Calculated properties

According to PBEsol on r2SCAN+rVV10 geometries, a wurtzite GaN (0001) film sandwiched between short-circuited IrO2-terminated SrIrO3(001) electrodes (8 cation planes thick, cubic perovskite SrIrO3 strained to fit the film, single domain) (remark: the same calculation in HSE06 missed its lab check; an electrode reconstructed; an interface reacted; sensitive to spin; in GaN, electron barriers came out too high and hole barriers too low) has an electron barrier (interface that the polarization points away from) of 0.95 eV, an electron barrier (interface that the polarization points toward) of 0.78 eV, a hole barrier (interface that the polarization points away from) of 0.97 eV and a hole barrier (interface that the polarization points toward) of 1.14 eV.

At the HISS level, V_Ga near the interface of HfO2 with the (110) face of GaAs (5.0 Å into the GaAs from interface 2, the lower (110) face of GaAs against HfO2, at a site bonded to 4 As) (remark: one site in one model; the defect moves or rebonds away from this site; a broken-symmetry spin state; the same calculation in HSE06 missed its lab check) shows an effective correlation energy U (charge 0) of -0.93 eV and an effective correlation energy U (charge -1) of 0.42 eV.

At the PBEsol + Landauer transport level, Ru at the Σ5 CSL twist boundary on the (001) plane of fcc Rh (substituting for Rh, 2.77 solute atoms per nm²) (remark: the same calculation in r2SCAN missed its lab check on pure metals' clean boundaries; may not be converged) shows a specific resistance added to the clean boundary's of 0.033 fΩ m², a specific resistance of 0.454 fΩ m², a mean electron reflection probability of 51.7 % and a Landauer conductance per area of 1.140 ×10¹⁵ S/m².

According to r2SCAN+rVV10, Ga/P co-substituted Hf0.5Zr0.5O2 (monoclinic, P21/c) with cation fractions of 3.12% and 3.12%, respectively (stress-free, one quasi-random Hf15Zr15GaPO64 cell) has an effective coordination number of Ga of 5.6, a mean bond length of Ga of 2.005 Å, an effective coordination number of Hf of 6.5, a mean bond length of Hf of 2.117 Å, an effective coordination number of Zr of 6.5 and a mean bond length of Zr of 2.132 Å.

At the r2SCAN on r2SCAN+rVV10 geometries level, a C atom (in C6O5W; bonded to W, and to N of the surface) of reacted W(CO)6 (split into C6O5W (on Ga and N) and O (on Ga)) on bare GaN(10-10) (coverage 1.01 per nm²) (remark: other products may be lower) shows a Bader charge of C (ground state) of 0.66 e.

According to HSE06 (relaxed in HSE06), amorphous indium tungsten zinc oxide (In:W:Zn = 3:1:2 in atomic ratio) with interstitial hydrogen (155-atom sample no. 1, Fermi level at the conduction band minimum, against ½H2) (remark: a learned potential made the glass; the activation energy is too high, to judge by measurements on In-Ga-Zn oxides) has a lowest formation energy plus long-range migration barrier (charge +1) of 0.61 eV.

According to r2SCAN+rVV10, 2H-MoS2 (P63/mmc) with a substitutional Os_Mo density of 7.7×10²⁰ cm⁻³ (4.17% of the Mo sublattice) (bulk layered crystal, periodic array of neutral dopants, at the undoped r2SCAN+rVV10 lattice, lowest competing form, site symmetry -6m2) (remark: not checked against measurements) has an energy relative to the preferred form with site symmetry mm2 of 0.32 eV, a mean nearest-neighbor distance of Os of 2.379 Å, a displacement of Os from the lattice site of 0.00 Å and a magnetic moment per dopant of 1.79 μB.

At the RPBE level, lithium fluoride in Fm-3m, No. 225 (in tension along [110], other stresses relaxed) (remark: past the first instability in r2SCAN) shows a true tensile stress (at 15% tensile strain) of 7.92 GPa, a true tensile stress (at 17.5% tensile strain) of 8.26 GPa, a true tensile stress (at 20% tensile strain) of 8.44 GPa, a true tensile stress (at 22.5% tensile strain) of 8.46 GPa, a true tensile stress (at 25% tensile strain) of 8.37 GPa and a true tensile stress (at 27.5% tensile strain) of 8.17 GPa.

At the rev-vdW-DF2//r2SCAN+rVV10 level, the reaction O-H* + O-WF5* → (O)2WF4* + HF (later ligand exchange; following O-H* + WF6 → O-WF5* + HF; the grafted W is bonded to two O of the surface) on (-111) surface of monoclinic HfO2, hydroxylated with 2.3 terminal and 2.3 bridging OH per nm² (1.31 nm² cell) (remark: not checked against measurements) shows a reaction energy (to the separated products) of 1.83 eV, a reaction energy (to the adsorbed products, before desorption) of 1.22 eV and a desorption energy of the gaseous product of 0.60 eV.

At the TASK level, H_i near the o-HfO2(100)/a-SiO2 interface (0.9 Å into the amorphous SiO2 from interface 1, bonded to 1 O at charge +1, bonded to 1 Si at charge -1) (remark: one site in one model; the H stays a proton, with its electrons on the stack's own atoms; the same calculation in HSE06 missed its lab check) shows an effective correlation energy U (charge 0) of -4.15 eV.

At the RPBE level, a 3-atom niobium cluster on oxygen-covered Ru(0001) (1/4 monolayer, hcp hollows, 2×2) (lowest form found, including any reaction with the surface) (remark: the same calculation in r2SCAN+rVV10 missed its lab check; it reacts with the surface, and a lower structure may well be missing; a larger cell may hold a lower, longer shape) shows a binding energy per atom against isolated adatoms (positive if bound) of 0.75 eV, an energy per atom relative to the bulk metal of -1.63 eV and a binding energy per atom against free atoms (positive if bound) of 8.02 eV.

At the RPBE//rev-vdW-DF2 level, scission of surface-bound COH into surface-bound OH and a carbon adatom on Ir(100) (remark: not checked against measurements) shows a reaction energy (each species adsorbed separately) of -0.04 eV.

According to HISS, a Si dangling bond (backed by two Si and one O) with added SH near the interface of HfO2 on Si(001) (0.6 Å into the Si from interface 2, the lower (001) face of Si against HfO2) (remark: one site in one model; shallow levels aren't counted; a lower structure may be missing; the passivant also bonds to other atoms) has a stable charge across the gap of Si of 0.00 e.

At the BEEF-vdW on rev-vdW-DF2 geometries level, an ordered monolayer of the phosphonic acid C18H39O3P (R-PO(OH)2 → RPO3H* + ½ H2, R = octadecyl) on bare NiAl(110) (4.33 molecules per nm², 1 per cell) (remark: not checked against measurements) shows a reaction energy per molecule (from the uncoated surface and the gas, negative if favourable) of -3.28 eV and a work function of the uncoated surface of 4.93 eV.

According to LAK on r2SCAN geometries, a Zn atom (bonded to 4 O; 3.11 Å from the defect) at an O vacancy holding two H (charge +2; as one H on metal and a hydroxyl; the missing O was bonded to 1 In, 1 Ga and 1 Zn; nearest metals Ga at 1.7 Å, In at 2.3 Å, Zn at 2.4 Å, In at 3.3 Å and Zn at 3.4 Å) in a-InGaZnO (In:Ga:Zn = 2:1:2) (remark: such values missed their lab check; a learned potential made the glass) has a quadrupole coupling C_Q of ⁶⁷Zn of 21.5 MHz.

According to CCSD(T) with measured sublimation enthalpies and rev-vdW-DF2's formation energy of the solid, the reaction Ni(CH2CHCH2)Cp(g) + 3 SiH4(g) → NiSi2(s) + CpH(g) + SiH3CH2CHCH2(g) + 4 H2(g) has a reaction enthalpy at 298 K of -1.95 eV.

According to rev-vdW-DF2, an ordered monolayer of the carboxylic acid C5H10O2 (R-COOH → RCOO* + ½ H2, R = butyl) on bare Nb(110) surface (remark: this kind of calculation missed its lab check; at one density or more, a carboxylate has bent over, and binds through its carbon too) has a packing density with the lowest energy per molecule (out of 3.72, 4.34 and 5.21) of 3.72 molecules/nm².

According to DD-r2SCAN, the N-Mg pair (N_C–Mg_C) in diamond (carbon) (in its lowest form at each charge) has a relaxation volume (charge 0) of 9.9 Å³, a slope of the formation energy with tensile biaxial strain in the (001) plane (charge 0, minimum over orientations) of -548 meV/%, a slope of the formation energy with tensile biaxial strain in the (001) plane (charge 0, maximum over orientations) of -500 meV/%, a slope of the formation energy with tensile strain under uniaxial stress along [110] (charge 0, minimum over orientations) of -282 meV/% and a slope of the formation energy with tensile strain under uniaxial stress along [110] (charge 0, maximum over orientations) of -220 meV/%.

At the LDA on r2SCAN+rVV10 geometries level, a free-standing (111) film of 6 cation layers cut from polar orthorhombic (Pca21) HfO2 (polar axis c, with 1 × (OH⁻ added on the positive face and H⁺ added on the negative face), doped with 2 Al for Hf and 1 O vacancy per 45 Å² cell, dopants in the outermost cation layer at the polarization's positive face) (remark: not checked against measurements; includes a lasting rearrangement of the host; sensitive to the arrangement of H) shows a change on doping in the vacuum-level step (polarization's positive face minus polarization's negative face) of 0.23 eV.

According to r2SCAN on HSE06 geometries, Mn on Ti's site in rutile TiO2 in P42/mnm (charge 0, spin 3/2, about D2h symmetry, nucleus: O with 1 Mn at 1.93 Å and 2 Ti at 1.94 to 1.99 Å, 1.93 Å from the atom with the most spin, mean of 2 alike) (remark: in a test radical the isotropic part was over 25% off the all-electron value) has an isotropic ¹⁷O hyperfine coupling a of 0.88 MHz and an axial ¹⁷O hyperfine coupling b (A∥ = a + 2b) of 1.96 MHz.

At the LAK on r2SCAN geometries level, a Zn atom (bonded to 5 O; 2.47 Å from the defect) at interstitial H (charge +1; as a hydroxyl; nearest metals Zn at 2.4 Å, Zn at 2.4 Å, Zn at 2.5 Å, Zn at 2.6 Å and In at 2.8 Å) in amorphous indium-zinc oxide (1:2 In:Zn) (remark: such values missed their lab check; a learned potential made the glass) shows a quadrupole coupling C_Q of ⁶⁷Zn of -9.0 MHz.

At the harmonic transition-state theory on optB88-vdW//rev-vdW-DF2 level, MoO2F2* + Al* → MoO2F* + AlF* on Mo(110) (14.3 Al/nm² precoverage) (1.12 nm² cell) (remark: the same calculation in rev-vdW-DF2 missed its lab check on clean surfaces' barriers; an adsorbed state may be short-lived; it may split as it lands; the path may rise further; only an estimate, as no saddle converged; may be too fast, as any rise to the separated fragments isn't counted; further bonds break past the saddle) shows a log10 of the forward rate constant in s⁻¹ (200 °C, per site at unit coverages) of 4.4, a log10 of the forward rate constant in s⁻¹ (300 °C, per site at unit coverages) of 6.0 and a log10 of the forward rate constant in s⁻¹ (400 °C, per site at unit coverages) of 7.1.

At the r²SCAN level, a Zn atom (bonded to 4 O; to 5 O without the defect; 2.60 Å from the defect) at interstitial H (charge +1; as a hydroxyl; nearest metals In at 2.5 Å, In at 2.6 Å, Zn at 2.6 Å, In at 2.7 Å and Zn at 2.7 Å) in a-InGaZnO (In:Ga:Zn = 5:1:3) (remark: such values missed their lab check; a learned potential made the glass) shows a quadrupole coupling C_Q of ⁶⁷Zn of 12.4 MHz and a field-gradient asymmetry η of 0.61.

According to r²SCAN, a Ga atom (bonded to 4 O; 3.18 Å from the defect) at an O vacancy (charge 0; the missing O was bonded to 2 Ga and 1 Zn; nearest metals Zn at 1.3 Å, Ga at 1.5 Å, Ga at 2.9 Å, Ga at 3.2 Å and Ga at 3.3 Å) in amorphous In-Ga-Zn oxide (In:Ga:Zn = 1:4:1) (remark: such values missed their lab check; a learned potential made the glass) has a quadrupole coupling C_Q of ⁷¹Ga of 11.0 MHz and a field-gradient asymmetry η of 0.82.